First-principles data

Calculations on SnCl3 [C2/m] (at p = 8 GPa) with PBEsol+D3 (remark: doubtful: the cells may differ in a second way, such as a distortion that only some of them made, so their differences needn't come from the stated change) yield a lowest optical phonon at the zone centre (negative if imaginary) of -56.21 cm⁻¹. Calculations on Ga3AlPN3 [Pm] (uniaxial [100] strain of +0.8%) with DFT (r2SCAN) yield a lowest optical phonon at the zone centre (negative if imaginary) of 101.2 cm⁻¹.